{"formula": "LiNaS₂Zn", "sg": "C2/c", "xc": "GGA-PBEsol", "mean atomic volume [Å³/atom]": 22}
{"formula": "Co3Si", "sg": "P63/mmc", "xc": "GFN1-xTB (tight binding)", "mean atomic volume [Å³/atom]": 10}
{"formula": "Zn4O3S", "sg": "I-42m", "case": "at 4 GPa", "xc": "CHGNet 0.3.0 (machine-learned potential)", "mean atomic volume [Å³/atom]": 14}
{"formula": "Ni3Si", "sg": "Pm-3m", "case": "+1% uniaxial strain along [110]", "xc": "PET-OMAD-S (machine-learned potential)", "mean atomic volume [Å³/atom]": 10}
{"formula": "CuGe₂La₂Ni", "sg": "P6̄m2", "xc": "SOGGA", "mean atomic volume [Å³/atom]": 21}
{"formula": "TaAg2Cu3", "sg": "P4mm", "case": "at 4 GPa", "xc": "EAM (force field)", "remark": "doubtful: it relaxed to a cell whose proportions differ from the given one's by over 8%", "mean atomic volume [Å³/atom]": 14}
{"formula": "CuPt-ordered Ga₀.₅Al₀.₅As", "case": "(0001) plane strained biaxially by -1.5%", "xc": "GFN1-xTB (tight binding)", "mean atomic volume [Å³/atom]": 22}
{"formula": "Na₂RbSe₄Ta", "sg": "I4̄2m", "xc": "GGA-PBEsol", "mean atomic volume [Å³/atom]": 31}